r²SCAN gives K2PaSbO6 (space group #123) a d_NN(Sb–O) of 1.98 Å, a d_NN(Pa–O) of 2.10 Å and a d_NN(K–O) of 2.94 Å. r²SCAN gives FeSb4 (space group #20) a m_e* along a of 0.93 m₀, a c-axis electron effective mass of 1.1 m₀ and an electron mass parallel to the b-axis of 1.3 m₀. r²SCAN gives VPtAl2 (space group #123) a total DOS at the Fermi energy calculated with SOC of 0.41 per eV per atom and a SOC-corrected cohesive energy of 4.96 eV atom⁻¹. r²SCAN gives Y4CoAg (space group #15) a d_NN(Y–Co) of 2.72 Å and a d_NN(Y–Ag) of 3.04 Å. r²SCAN predicts that PdAu4In (space group #12) has a stiffness matrix element C46 of 10.8 GPa. r²SCAN gives LuAg2ScO4 (space group P-3m1) an occupation n_3d per Sc atom of 1.2, a VBM-referenced center of mass of the occupied Sc 3d partial DOS of -3.13 eV, an occupation n_2p per O atom of 5.0 and a VBM-referenced center of mass of the occupied O 2p partial DOS of -2.85 eV. r²SCAN gives VCo5Ga2 (space group #139) a d ln μ/d ln V of the magnetic moment μ of 1.17 and an incompressibility K of 183 GPa. r2SCAN+rVV10 predicts that C6H4BF3N2Se (space group P-1) has a ⟨V_Bader⟩(C) of 10.3 Å³, a ⟨V_Bader⟩(H) of 6.1 Å³, a ⟨V_Bader⟩(B) of 1.1 Å³, a ⟨V_Bader⟩(N) of 13.3 Å³, a ⟨V_Bader⟩(Se) of 23.1 Å³ and a ⟨V_Bader⟩(F) of 16.1 Å³. r²SCAN predicts that the 193Ir Mössbauer spectrum of Y5RuIr2 (space group Pbam) has an Ir isomer shift relative to Ir metal of 2.31 mm/s. r²SCAN predicts that zircon-type ScAsO4 (space group I41/amd) has an electron density-of-states effective mass of 0.58 m₀, a N_C (300 K) of 1.1e+19 per cm³, an energy separation to the next conduction band of 0.87 eV, a valence-band hole effective mass of 2.7 m₀, a density-of-states mass m_d* for holes of 4.1 m₀ and an effective density of states for holes at room temperature of 2.1e+20 per cm³. r²SCAN gives Cu3As (space group #221) a σ_abs/V for a small spherical nanoparticle in water at λ = 400–700 nm of 19 μm²/μm³ and a σ_abs/V for a small spherical nanoparticle in water at λ = 700–1350 nm of 5.5 μm²/μm³. r²SCAN gives Sc2Hf5Zr4 (space group #12) a d_NN(Sc–Hf) of 3.11 Å, a d_NN(Hf–Zr) of 3.13 Å and a shortest Zr–Zr distance of 3.16 Å.